Actinium-site thulium in monoclinic Cs2Ac2ZrSe6 (space group C2/m) was studied in r2SCAN+rVV10 with HSE06 band edges, where its spectral width of the emission at T = 300 K (e⁻ capture, initial q = +1) equals 0.53 eV.
Within HSE, N on the Se site (NSe) in orthorhombic Hg$_2$MgSe$_3$ (space group Imm2, orthorhombic) (Wyckoff site 2b, x = 0, y = 0.5, z = 0.27) (remark: further charges may be stable) is found to have a (3+/2+) thermodynamic transition level above the valence band edge of 0.06 eV, a (3+/2+) thermodynamic transition level below the conduction band edge of 0.91 eV, a (2+/1-) thermodynamic transition level above the valence band edge of 0.31 eV and a (2+/1-) thermodynamic transition level below the conduction band edge of 0.66 eV.